Computed values

(11-20) CrRbSe2 surface [R-3m, no. 166], 3.8 Å film
functional: PBEsol
surface energy: 0.3 J/m²

Au4Nb11Ca [Cc, no. 9], far pair
functional: HSE06
remark: doubtful: it includes the strain energy of another functional's geometry
interaction energy of the pair (negative for attraction): 0.060 eV

CuTiZr [P4/nmm, no. 129], Hf-on-Ti substitution, 1 in 8
functional: PBEsol
substitution energy: 0.0 eV

Co4Se3S5 [R3, no. 146]
functional: r2SCAN
density of states within about 0.4 eV of the Fermi level: 0.752 states/eV per atom

Bi3La [I4/mmm, no. 139]
functional: r2SCAN+SOC
density of states within about 0.2 eV of the Fermi level: 0.683 states/eV per atom
mean Fermi velocity: 5.262 10⁵ m/s

W2SO5 [P4mm, no. 99]
functional: HSE06
hole mass (harmonic mean over directions): 1.510 m_e

In3GaNAs3 [Cm], (010) surface, 8.1 Å film
functional: HSE06
electron affinity: 4.2 eV

BiTeO3I [P2_1/c, no. 14]
functional: ωB97X
calculated widest gap near the Fermi level: 7.804 eV
calculated gap between filled and empty levels: 7.804 eV

Zr5In [P-62m], Hf substituting for Zr (next to 2 In and 10 Zr), 1 in 30
functional: rev-vdW-DF2
density of states within about 0.4 eV of the Fermi level: 1.041 states/eV per atom

Cu2Ag [I4/mmm, no. 139], neutral missing Cu atom, 27-atom cell
functional: WC
density of states within about 0.4 eV of the Fermi level: 0.281 states/eV per atom

RuCo3 [P-6m2], (11-20) surface, 7.7 Å film
functional: PBEsol
work function: 4.5 eV

AlNi5Se2 [I4/mmm, no. 139], nanosheet, 2 layers
functional: r2SCAN+D3(BJ)
mean distance to the nearest neighbour: 2.351 Å
height between the outermost atoms: 15.60 Å
mean spacing of the layers: 9.101 Å

Nb5S2 [I4/mmm], (110) surface, 7.1 Å film
functional: HSE06
work function: 4.0 eV

SnIn2CdAsP3 [Cm, no. 8]
functional: r2SCAN
calculated band gap: 0.7 eV

SnCu4SiS6 [Cm, no. 8]
functional: r2SCAN
formation energy: -0.5 eV per atom

Al2In3P3As2 [Imm2, no. 44]
functional: PBEsol
volume: 24 Å³ per atom